{"compound": "trigonal BaGa₂Si₂O₈", "space_group": "P-3", "method": "GGA-PBE", "remark": "doubtful: it includes the strain energy of another functional's geometry", "formation enthalpy [eV atom⁻¹]": -2.54}
{"compound": "trigonal ordered Cd₀.₅Zn₀.₅Se", "space_group": "P3m1", "system": "pressure: 6 GPa", "method": "PBE+D3+SOC", "me* [m_e]": 0.11}
{"compound": "SnGe2SiO8", "space_group": "C2/m", "system": "-0.5% uniaxial strain along [001]", "method": "MACE-MPA-0 (machine-learned potential)", "volume per atom [Å³/atom]": 9.9}
{"compound": "HgZn3SeSTe2", "space_group": "Cm", "method": "GGA-PBEsol", "volume per atom [Å³/atom]": 25.8}